| Compound | Symmetry | Method | Result |
|---|---|---|---|
| HfCa2O4 | Pbca, no. 61 | r²SCAN | mean linear thermal expansion coefficient at 300 K within the full quasi-harmonic approximation (r2SCAN) 7.7 ×10⁻⁶ K⁻¹; fraction of the positive contribution to thermal expansion canceled by modes with negative Grüneisen parameters at 300 K (r2SCAN) 2 %; mean (∂P/∂T)_V (300–1000 K, r2SCAN) 3.48 MPa/K |
| AlPd5Sb | Pnma, no. 62 | r²SCAN | mean atomic volume 15.6 Å3/atom |